Computed values

According to ωB97X-D3(BJ), the reactant complex of the gas-phase ligand exchange ReF6 + AlI3 → ReF5I + AlFI2 (doublet) has a Re-F bond length (bond that breaks during the reaction) of 1.94 Å, a Re-F Mayer bond order (bond broken by the reaction) of 0.65, an Al-I bond length (bond that breaks during the reaction) of 2.46 Å, an Al-I Mayer bond order (bond broken by the reaction) of 1.17, a rhenium–iodine distance for the bond that the reaction forms of 4.36 Å and a Re-I Mayer bond order (bond formed by the reaction) of 0.04.